Computed values

crystal & space group & system & theory & remark & HSE06 depth of the Cl donor level below the CBM [eV] & deepest defect transition level measured from the nearer of the VBM and CBM (HSE06) [eV] \\
\hline
Ho2SeS2 & C2/c, No. 15 & Cl incorporated on the S sublattice & a hydrogen-like model (on r2SCAN+rVV10's band mass) & a hydrogen-like estimate; 4f levels left out & 0.05 & 0.05 \\